Calculated properties

r2SCAN+rVV10 predicts that Hf0.5Zr0.5O2 with the monoclinic P21/c structure, Ca acceptors on 6.25% of the cation sublattice, O-site vacancies (3.12%) providing charge compensation (clamped to the polar phase's (111) plane at +2% biaxial strain, in its own lowest orientation, one quasi-random Hf15Zr15Ca2O62 cell) has a mean Bader charge of Ca of 1.58 e, a mean Bader charge of Hf of 2.71 e, a mean Bader charge of Zr of 2.67 e and a mean Bader charge of O of -1.35 e.
r2SCAN+rVV10 predicts that monoclinic (P21/c) ZrO2 with Ca on 3.12% of the cation sites and compensating vacancies on 1.56% of the O sites (clamped to the polar phase's (001) plane at +3% biaxial strain, in its own lowest orientation, one quasi-random Zr31CaO63 cell) has a mean Bader charge of Ca of 1.57 e, a mean Bader charge of Zr of 2.68 e and a mean Bader charge of O of -1.34 e.
r2SCAN+rVV10 gives Pca2₁ HfO2 with 3.12% Ca on cation sites, compensated by vacancies on 1.56% of O sites (clamped to the polar phase's (111) plane at -2% biaxial strain, in its own lowest orientation, one quasi-random Hf31CaO63 cell) a mean Bader charge of Ca of 1.57 e, a mean Bader charge of Hf of 2.72 e and a mean Bader charge of O of -1.36 e.
r2SCAN+rVV10 gives Pca2₁ Hf0.5Zr0.5O2 with 3.12% Ca on cation sites, compensated by vacancies on 1.56% of O sites (clamped to the polar phase's (001) plane at +1% biaxial strain, in its own lowest orientation, one quasi-random Zr16Hf15CaO63 cell) a mean Bader charge of Ca of 1.58 e, a mean Bader charge of Hf of 2.73 e, a mean Bader charge of Zr of 2.69 e and a mean Bader charge of O of -1.36 e.
r2SCAN+rVV10 gives P42/nmc-phase Hf0.25Zr0.75O2 whose cation sites are 3.12% Ca and whose O sites are 1.56% vacant, the vacancies compensating the dopant (stress-free, one quasi-random Zr24Hf7CaO63 cell) a mean Bader charge of Ca of 1.58 e, a mean Bader charge of Zr of 2.70 e, a mean Bader charge of Hf of 2.73 e and a mean Bader charge of O of -1.36 e.
r2SCAN+rVV10 gives monoclinic (P21/c) Hf0.5Zr0.5O2 with Ca on 6.25% of the cation sites and W on 6.25% of the cation sites (stress-free, one quasi-random Hf14Zr14Ca2W2O64 cell) a mean Bader charge of Ca of 1.57 e, a mean Bader charge of Hf of 2.72 e, a mean Bader charge of Zr of 2.68 e, a mean Bader charge of W of 3.14 e and a mean Bader charge of O of -1.33 e.